When rhombohedral Ta2Cr2O11 in R-3m, No. 166 is calculated with mBJ, the calculated mBJ band gap indirectness (E_dir − Eg) is 0.00 eV.